DFT results

Crystal	System	Theory	Remark	O 1s XPS binding energy shift (initial-state approximation) referenced to the mean of all O sites in the defect-free film [eV]	ΔEB(O 1s, initial state) with respect to the same site in the defect-free cell [eV]
amorphous indium zinc oxide with an atomic In:Zn ratio of 1:1	O atom (bonded to 1 In and 2 Zn; to 2 In and 2 Zn without the defect; 2.84 Å from the defect) at an O vacancy with one H 3.4 Å away (charge -1; as H on metal; the missing O was bonded to 3 In and 1 Zn; the metals nearest to the vacant site are Zn at 1.6 Å, In at 1.9 Å, In at 1.9 Å, In at 2.8 Å and In at 3.4 Å)	DFT (r2SCAN)	not checked against measurements; a learned potential made the glass; it may ionize in a larger cell; metals trap two of the electrons, and in HSE06 such forms are almost never as stable as charge +1; without the cell's charged background, about 0.2 eV higher per unit of positive charge; with the core hole its sign may differ	-0.29	0.03